crystal, symmetry, theory, remark, mixing energy relative to Ca2RuIrSn4 and Ca2RuCoSn4 in the Amm2 structure [meV/atom]
Ca4 Co1 Ir1 Ru2 Sn8, "Cm, No. 8", BEEF-vdW, doubtful: it includes the strain energy of another functional's geometry, 0.049